Task: estimate the r2SCAN+D3(BJ) result for Zr$_{2}$Ti$_{2}$Ag (Cmmm) (superlattice period 1 + 1).
Answer: cell volume per atom 19.2 Å3/atom

Task: estimate the DFT-r2SCAN result for NaLiB$_{2}$C$_{2}$ (P-6m2) (superlattice period 2 + 2).
Answer: electron effective mass m* 0.30 m_e